Computed values

DFT-LDA run on HgCs2IBr3 (Immm, orthorhombic) finished: orientationally averaged effective hole mass (harmonic average) = 0.363 m_0, G_VRH = 5.82 GPa, polycrystalline Young's modulus (Hill) = 15.95 GPa, ν_VRH = 0.371, longitudinal sound speed in the polycrystalline material = 2.387 km/s
r²SCAN run on AlGa2InSb4 (I-4, tetragonal) finished: orientationally averaged effective hole mass (harmonic average) = 0.097 m_0
HLE16 run on TlNa2PO4 (I-42m, tetragonal) (remark: doubtful) finished: orientationally averaged effective hole mass (harmonic average) = 1.286 m_0
r²SCAN run on AgCuMgSiSe4 (I-4, tetragonal) finished: orientationally averaged effective hole mass (harmonic average) = 0.429 m_0, highest phonon frequency at q = 0 for the cell used in the calculation = 403.2 cm-1, ΔE_mix vs. I-42m MgCu2SiSe4 and I-42m MgAg2SiSe4 = 4.053 meV per atom